When BaSrAl4S8 [C222] (-2% biaxial strain in the (100) plane) is calculated with DFT-HSE06, the longest Sr–neighbour distance in the first coordination sphere is 3.159 Å and the (100) out-of-plane strain is 0.672 %.